Simulation summary

With WC, we obtain for CSi7 [R3] a density of states within about 0.4 eV of the Fermi energy of 0.159 states/eV per atom.
With revPBE+D3(BJ), we obtain for Hf4C3N [R-3m] a density of states within about 0.4 eV of the Fermi energy of 0.150 states/eV per atom.
With DFT-PBE, we obtain for the neutral point defect V_Ir in rutile IrO2 (biaxially strained by +0.75% in the (001) plane, cell of 24 atoms) a density of states within about 0.4 eV of the Fermi energy of 0.549 states/eV per atom.
Calculations on TaTi3Si4 [Pmmm] with DFT-PBE yield a density of states within about 0.4 eV of the Fermi energy of 0.602 states/eV per atom.
Calculations on GaSn15Ge16 [I-43m] with DFT-PBEsol (remark: doubtful) yield a density of states within about 0.4 eV of the Fermi energy of 0.118 states/eV per atom.
With r²SCAN+D3(BJ), we obtain for W2MoReS8 [Pm] (remark: doubtful) a density of states within about 0.4 eV of the Fermi energy of 0.324 states/eV per atom.
Calculations on the point defect Ga_Si (site 3 of 3) in Si5CGe4 [I-4m2] (doped with 10% gallium) with DFT (r2SCAN) (remark: doubtful) yield a density of states within about 0.4 eV of the Fermi energy of 0.127 states/eV per atom.
With PBE+D3(BJ), we obtain for the point defect Bi_Te (site 2 of 2) in Sn2SSeTe2 [P3m1] (doped with 25% bismuth) a density of states within about 0.4 eV of the Fermi energy of 0.404 states/eV per atom.